Calculated properties

Si (space group Fd-3m), interstitial Ag at the perfect 60° dislocation, Burgers vector 1/2⟨110⟩, line along ⟨110⟩, glide plane (111), core structure: glide set, with a 5/7 ring and its core atoms paired along the line, one defect per 15.4 Å of line by r2SCAN meta-GGA (remark: this method missed its lab check) → binding energy to the dislocation (positive if they attract, Fermi level 0.21 eV above the valence band) 1.43 eV, binding energy to the dislocation (positive if they attract, Fermi level 0.34 eV above the valence band) 1.43 eV